DFT results

We ran r²SCAN on CaNb2Ir2 (I4/mmm) and found that its phonon resistivity ρph perpendicular to c at T = 300 K is 20.05 μΩ-cm, its c-axis resistivity due to electron-phonon scattering at 300 K is 17.31 μΩ-cm, its EPC constant λ is 0.234 and its electron mean free path at 300 K is 10.47 nm.